DFT results

crystal  space group  functional  enthalpy of formation [eV/atom]
SnPtSe4  Imma, #74  PBEsol  -0.38
ScBiS2  P1, #1  HSE06  -1.37